Simulation summary

Formula; Theory; Ground-state 2S+1
gaseous Mo(NMe2)5; ωB97M-V//PBE0-D3(BJ); 2